Computed values

- YPt2Sn [P63/mmc]: DFT-r2SCAN −ΔE_rxn for N2 uptake 2.71 eV per molecule, N2 mass uptake (step 1) 1.6 %
- BiGdNi [F-43m]: DFT-r2SCAN −ΔE_rxn for N2 uptake 2.76 eV per molecule, N2 mass uptake (step 1) 3.3 %
- NdCuSb2 [P4/nmm]: r²SCAN+rVV10 −ΔE_rxn for N2 uptake 0.38 eV per molecule
- BiGd2Pt2Sb [P-4m2]: DFT-r2SCAN −ΔE_rxn for N2 uptake 1.62 eV per molecule, N2 mass uptake (step 1) 1.1 %